Calculated properties

Within r²SCAN, a neutral Ge vacancy in BaTm6Ge7O24 (space group P21/m) (site 4f at 0.26 0.67 0.74, Ge-rich) is found to have a change in net magnetisation with 4f moments omitted of 0.0 μB.

A neutral Mo vacancy in SmMoO4Cl (space group C2/m) (Mo-rich) was studied in r²SCAN, where its change in net magnetisation with 4f moments omitted equals 0.0 μB.